At the DFT-PBEsol level, Nb3VMoC5 (Cm) shows a V/N of 10.4 Å³/atom. At the r2SCAN+D3(BJ) level, monoclinic ZrSnSSe3 (Cm, No. 8) (-0.8% biaxial strain in the (100) plane) shows a V/N of 25.3 Å³/atom.